Calculated properties

Formula  Symmetry  Case  Theory  Result  experiment
delta-AuSn  P6_3/mmc, No. 194  -  DFT-PBEsol  unit-cell edge length a 4.336 Å; unit-cell parameter c 5.539 Å  a = 4.323, c = 5.517 Å (δ)
GaAl3PAs3  Cm, No. 8  (010)-oriented surface, 10.0 Å film  DFT-PBE  avg. NN distance r_NN 2.414 Å; z_max − z_min of the slab's atomic positions 8.566 Å; minimum nearest-neighbour distance 2.338 Å  -